First-principles data

## MgPbSnTe3 (P3m1), -1.5% uniaxial strain along [0001]
HSE06 results
strain averaged over the two transverse directions: 0.496 %

## Ba2NbO6Tl (R-3, No. 148), -0.8% strain applied along the [0001] axis
HSE06 results
strain averaged over the two transverse directions: 0.225 %